| formula | system | theory | remark | ⁷¹Ga quadrupole coupling constant (C_Q) [MHz] |
|---|---|---|---|---|
| low-density a-InGaZnO$_{4}$ model with ρ = 5.24 g·cm⁻³ | Ga atom (bonded to 4 O; 3.37 Å from the defect) at interstitial H (charge -1; as H on metal; nearest metals Ga at 1.6 Å, Zn at 1.7 Å, In at 3.3 Å, Ga at 3.4 Å and In at 3.4 Å) | LAK on r2SCAN geometries | such values missed their lab check; a learned potential made the glass; usually not the lowest form at this charge | -13.1 |